Computed values

Heusler Ni2NbGa (Fm-3m) / PBE / formation energy from the elements: -0.34 eV/atom